Calculated properties

NaLa2RuO6 in C2/m | HSEsol (remark: not the ground state; without LO-TO splitting) | top zone-centre optical mode 739 cm^-1
aluminum monotelluride in No. 225, using the GaTe cell parameters | AM05 | density of states within about 0.2 eV of the Fermi energy 0.446 states/eV per atom | avg. Fermi velocity v<sub>F</sub> 9.848 10⁵ m/s
Sc<sub>3</sub>GaN<sub>4</sub> in No. 139, at 5 GPa | PBEsol on HSE06 bands + SOC | μ<sub>n</sub> (directional avg., T = 300 K) 339.0 cm²/Vs | ab-plane electron mobility μ<sub>e</sub> at room temperature 453.9 cm²/Vs | electron mobility along the c axis at room temperature 109.2 cm²/Vs | Tr(μ<sub>h</sub>)/3 at room temperature 173.1 cm²/Vs | mobility of holes parallel to the basal plane at room temperature 189.1 cm²/Vs | hole drift mobility μ<sub>p</sub> (∥ c, T = 300 K) 141.1 cm²/Vs
BaSb2O6 in Pbam | AM05 | calculated band gap E<sub>g</sub> 0.76 eV
Al<sub>2</sub>SnGeSe<sub>3</sub>S in No. 8 | DFT-r2SCAN | ρ 4.400 g/cm3 | average nearest-neighbour interatomic distance 2.482 Å | a-axis lattice constant 11.06 Å | unit cell dimension b 6.167 Å | c-axis lattice parameter 7.901 Å | angle between the a and c axes of the conventional cell 133.9 °
HgIn4Sb4S in R3m | DFT-HSE06 | calculated band gap E<sub>g</sub> 0.16 eV
TaNiCu<sub>4</sub> in No. 216 | MACE-MPA-0 (machine-learned potential) | volume 12.4 Å³/atom
CaAl<sub>2</sub>Te<sub>4</sub> in No. 97 | DFT-PBEsol (remark: without LO-TO splitting) | top zone-centre optical mode 341 cm^-1
ZnAl2SnO6 in P-3m1, +2.4% biaxial strain in the (0001) plane | HSE06+D3(BJ) | calculated band gap E<sub>g</sub> 0.36 eV
dititanium nitride in No. 164 | DFT-r2SCAN | density of states within about 0.2 eV of the Fermi energy 0.949 states/eV per atom | avg. Fermi velocity v<sub>F</sub> 2.356 10⁵ m/s
BaSiP2O8 in C2/m | DFT-r2SCAN | static k value 8.0
Mg<sub>2</sub>Cd<sub>3</sub>S<sub>3</sub>Se<sub>2</sub> in No. 160 | DFT-PBEsol | K<sub>0</sub> 55 GPa